First-principles data

Q: What does HLE17 give for a MoVC2(10-10) slab (P-3m1, no. 164) (9.9 Å thick)?
A: The electronic DOS in a window of about ±0.2 eV centered on the Fermi energy is 0.716 states/eV per atom.

Q: What does HSE06 give for a (110) film of Ti3V (about 11 Å thick) (remark: doubtful: the average over energy may be far from the value at the Fermi level itself, and can even change the other way)?
A: The electronic DOS in a window of about ±0.2 eV centered on the Fermi energy is 0.705 states/eV per atom.

Q: What does LDA give for a (100)-oriented slab of BaPt2Zn4 (~8 Å thick, indexed on the ordered crystal's axes)?
A: The electronic DOS in a window of about ±0.2 eV centered on the Fermi energy is 0.376 states/eV per atom.

Task: estimate the HSE06 result for a Nb2Sn(001) slab (I4/mmm, no. 139) (13.6 Å thick).
Answer: electronic DOS in a window of about ±0.2 eV centered on the Fermi energy 0.698 states/eV per atom

Task: estimate the HSE06 result for an Ir6CoGa5(001) slab (Immm, no. 71) (6.4 Å thick) (remark: doubtful).
Answer: electronic DOS in a window of about ±0.2 eV centered on the Fermi energy 0.403 states/eV per atom and largest atomic spin magnetic moment 2.175 Bohr magnetons

Task: estimate the HISS result for a RuRh(10-11) slab (P-3m1, no. 164) (9.0 Å thick).
Answer: electronic DOS in a window of about ±0.2 eV centered on the Fermi energy 0.768 states/eV per atom

Task: estimate the r²SCAN result for a RuRh2NiAl4(110) slab (P4mm, no. 99) (10.5 Å thick).
Answer: electronic DOS in a window of about ±0.2 eV centered on the Fermi energy 0.359 states/eV per atom

Q: What does r²SCAN give for a Si4C(101) slab (I41/amd, no. 141) (10.4 Å thick)?
A: The electronic DOS in a window of about ±0.2 eV centered on the Fermi energy is 0.257 states/eV per atom.